DFT results

Within DFT-r2SCAN, the (110) surface of Ba2Pd2Pb (C2/c) is found to have a surface energy of 0.58 J/m².